DFT results

adsorbate-free Ru(0001), surface Ru atom (bonded to 9 Ru, and to Cl of the adsorbate; level with the adsorbate-free surface's top heavy atom; one of 9 alike) beside the adsorbed product of the step MoCl5 → MoCl4* + Cl*, adsorbed at an areal density of 0.99/nm² by r²SCAN ΔSCF on r²SCAN+rVV10 geometries (remark: its lab check passed, but had no case like this; the product may have lower forms) => ruthenium 3d5/2 electron binding energy below the Fermi level after calibration against a single experimental peak 279.72 eV, Ru 3d5/2 binding energy shift relative to the substrate peak -0.27 eV, initial-state component of the Ru 3d5/2 binding energy shift with respect to the substrate line -0.23 eV, final-state relaxation term in BE(Ru 3d5/2) − BE(substrate Ru 3d5/2) -0.04 eV